First-principles data

formula	space group	case	expt.	functional	remark	result
Ti2TaC	P63/mmc	-	-	DFT-r2SCAN	-	a-axis length 2.997 Å; length of lattice vector c 14.69 Å; mass density 8.390 g/cc; mean nearest-neighbour (NN) spacing 2.329 Å; minimum first-shell coordination distance d_min of Ti 2.106 Å; maximum first-shell bond length around titanium 2.106 Å
Sc4Mn2Fe2Si3Ge	Pm	-1.5% biaxial strain in the (010) plane	-	DFT-PBEsol	-	volume per atom 15 Å3/atom
Al	R-3m	-	-	TASK	-	electronic DOS in a window of about ±0.4 eV centered on the Fermi energy 0.173 states/eV per atom
CsCoZrF7	Cmcm	-	-	PBE+U	-	formation energy per atom -3.4 eV per atom
Lu2BiO2	I4/mmm	at 4 GPa	-	DFT-r2SCAN	-	volume per atom 18 Å3/atom
BaZrPbO5	C2/c	+1% biaxial strain in the (100) plane, other dimensions held	-	DFT-r2SCAN	-	theoretical VBM–CBM gap 1.5 eV
alpha-cristobalite GeO2	P41212	-	GeO2 (amorphous, vitreous): Young's modulus 43.3 GPa (298 K); GeO2 (tetragonal, P42/mnm): shear modulus 150 GPa (isotropic average)	rev-vdW-DF2	-	G_VRH 24.35 GPa; E_Hill 56.69 GPa; elastic stiffness c11 65.53 GPa; elastic stiffness c12 4.76 GPa; elastic stiffness c13 17.53 GPa
InGa5AsSb5	P3m1	+1.2% uniaxial strain along [0001]	-	r2SCAN-L	-	volume per atom 29 Å3/atom
NiCu6Zn	P4/mmm	-	-	DFT-PBEsol	-	electronic DOS in a window of about ±0.2 eV centered on the Fermi energy 0.358 states/eV per atom
Ti3Pd5	P4/mmm	at 15 GPa	-	DFT-PBEsol	-	electronic DOS in a window of about ±0.2 eV centered on the Fermi energy 0.627 states/eV per atom
NbRu	P4/nmm	-	-	DFT-PBEsol	-	elastic stiffness c33 315.9 GPa; elastic stiffness c44 71.33 GPa; VRH Poisson's ratio 0.351; longitudinal acoustic velocity (polycrystalline average) 5.681 km s⁻¹; shear sound speed (polycrystalline) 2.723 km s⁻¹; Debye temperature (elastic) 364.4 K
Pb2AuO2I	R-3m	-	-	DFT-r2SCAN	-	formation energy per atom -0.8 eV per atom
Hg3Pb2S2Te3	Cm	-	-	B3PW91	-	theoretical VBM–CBM gap 1.7 eV
Nb2Rh2GaBi	I-42d	-	-	HSE12s	-	elastic stiffness c13 131.7 GPa; elastic stiffness c33 252.7 GPa; elastic stiffness c44 76.07 GPa; VRH Poisson's ratio 0.322; longitudinal acoustic velocity (polycrystalline average) 5.198 km s⁻¹; shear sound speed (polycrystalline) 2.662 km s⁻¹
Mg2In2O5	P63/mmc	-	-	DFT-r2SCAN	-	theoretical lowest direct band-gap energy E_dir 2.229 eV
Fe7Si2O12	C2/c	-	-	DFT-PBEsol	without LO-TO splitting	highest Γ-point phonon frequency 815 cm⁻¹
ordered InAs0.25Sb0.75	I-42m	-	-	DFT-r2SCAN	-	bulk modulus B 46 GPa
ordered Cu3Sn0.5Ge0.5	P4/mmm	-	-	HISS	-	volume per atom 13 Å3/atom
NbMo3Se6Te2	P3m1	-	-	LAK	-	electronic DOS in a window of about ±0.4 eV centered on the Fermi energy 0.256 states/eV per atom
W2Sn3Se10	C2/m	-	-	rev-vdW-DF2	-	volume per atom 24 Å3/atom
Ba2PbTeO6	C2/m	-	-	LAK	doubtful: it includes the strain energy of another functional's geometry	formation energy per atom -2.2 eV per atom
CdSnAs2	Pmn21	-	CdSnAs2 (chalcopyrite, I-42d): band gap 0.26 eV (298 K)	MS-PBEl	-	theoretical VBM–CBM gap 0.0 eV
TaZrSe2	P63/mmc	-	-	HISS	-	bulk modulus B 102 GPa
Pt3Ir2Co5	P3m1	-	-	PET-OMat-S (machine-learned potential)	-	G_VRH 80.02 GPa; E_Hill 215.1 GPa; elastic stiffness c11 405.0 GPa; elastic stiffness c12 169.7 GPa; elastic stiffness c13 146.7 GPa; elastic stiffness c33 344.5 GPa
Cs3LuF6	Fm-3m	-	-	DFT-r2SCAN	doubtful	harmonic mean of the directional hole effective masses 5.120 m_e
CoPt3Ni3	Imm2	-	-	DFT-PBEsol	-	volume per atom 13 Å3/atom
Cs2InBiI6	Fm-3m	+1.5% biaxial strain in the (111) plane	-	DFT (LDA)	-	ΔE vs. the undeformed cell 1.094 meV atom⁻¹; average in-plane stress (tensile positive) 0.254 GPa
ordered In0.375Al0.625As0.375Sb0.625	R3m	-	-	r2SCAN0+SOC	-	theoretical lowest direct band-gap energy E_dir 1.019 eV
Ni2CoSn	F-43m	-	-	BEEF-vdW	-	total magnetic moment per atom 0.3 μB/atom
Li4CuCl5	R3m	-	-	DFT-r2SCAN	-	formation energy per atom -1.8 eV per atom
CoPt2Ni9	P-3m1	+0.5% biaxial strain in the (0001) plane	-	PBEsol+DMFT	-	largest long-lived d-shell local moment in the paramagnetic state 1.619 μ_B; largest instantaneous d-electron local moment 1.887 μ_B
LiMgSc8Cu2Zn4	P2/m	-	-	DFT-r2SCAN	-	avg. NN distance at the Cu site (8 neighbors) 2.832 Å